Computed values

* Ba1 Ca2 S3 (No. 164): DFT (PBEsol) electron effective mass 0.41 electron masses